Calculated properties

Formula; Space group; System; Functional; Work function [eV]
HfTiS2Se2; Pm; sheet, 1 layer; DFT-PBE; 5.4
Li2AuNiO4(100) slab; I-4m2; 10.8 Å thick film; DFT-PBE; 5.0